DFT results

compound & space group & system & method & remark & result \\
\hline
Cs₂CdTiO₄ & I4̄ & - & r2SCAN & - & modulus of rigidity (Hill average) 13.11 GPa; aggregate Young's modulus Y (VRH) 36.07 GPa; C11 95.84 GPa; C12 28.48 GPa; C13 43.26 GPa \\
Ba₄Hf₃O₁₀ & I4/mmm & uniaxial strain ∥ [001]: -1% & HSE06 & - & cell length a 4.165 Å; c-axis lattice parameter 29.73 Å; density ρ 8.014 g/cc; average nearest-neighbor distance ⟨d_NN⟩ 2.232 Å; shortest O–neighbor distance in the first coordination shell 2.051 Å; first-shell O bond distance (max.) 2.088 Å \\
Y₂PbSi & Amm2 & - & r2SCAN & - & density ρ 6.751 g/cc; average nearest-neighbor distance ⟨d_NN⟩ 2.933 Å; cell length a 4.125 Å; unit-cell edge length b 4.416 Å; c-axis lattice parameter 11.15 Å; average Pb-site bond length (2 nearest neighbors) 2.880 Å \\
C₁₈H₁₂ClN₃O₃ & P1̄ & - & vdW-DF2 & - & formation enthalpy -0.22 eV/atom \\
RbScTe2 & P63/mmc & - & PBEsol & - & C13 20.34 GPa; C33 59.56 GPa; C44 20.87 GPa; Poisson's ratio (Voigt–Reuss–Hill average) 0.257; longitudinal acoustic velocity (polycrystalline average) 3.441 km/s; polycrystalline transverse sound velocity 1.967 km/s \\
CaMgAg2Au3 & C2 & - & HSE06 & - & formation enthalpy -0.44 eV/atom \\
Ti4CoNi3 & Cm & - & PBEsol & - & formation enthalpy -0.41 eV/atom \\
Ti5Nb4Ir & P4/mmm & - & r2SCAN & - & V/N 16.8 Å3/atom \\
CsBe₄As₂P & C2/m & - & TM & - & formation enthalpy -0.19 eV/atom \\
FePd3 & I4/mmm & - & PBEsol & - & frequency of the lowest Γ-point optical mode (negative values denote imaginary frequencies) 145.6 cm-1 \\
SC16 gallium arsenide & Pa3̄ & uniaxial strain ∥ [110]: +1% & bond-order (force field) & - & E_strain -49.98 meV atom⁻¹; σ_uniaxial (tensile > 0) 1.916 GPa \\
Co₂Al & P6₃/mmc & - & LDA & - & density of electronic states g(E) within roughly 0.2 eV on either side of the Fermi level 1.757 states/eV per atom; DOS spin polarization near E_F -59.17 %; largest atomic spin magnetic moment 1.149 Bohr magnetons \\
C₆H₁₇PN₂O₅ & P1̄ & - & r2SCAN & doubtful: it includes the strain energy of another functional's geometry & formation enthalpy -0.63 eV/atom \\
MnFe₃ & P2/m & - & LDA & - & density of electronic states g(E) within roughly 0.2 eV on either side of the Fermi level 1.155 states/eV per atom; Fermi velocity averaged over the Fermi surface 2.686 10⁵ m/s; DOS spin polarization near E_F 36.74 %; largest atomic spin magnetic moment 2.032 Bohr magnetons \\
NaIBr₆ & P1̄ & - & MGGAC & - & computed bandgap 2.02 eV \\
ScCuS2O8 & C2/m & - & PBEsol & doubtful & hole effective mass m_h* harmonically averaged over directions 7.720 m_e \\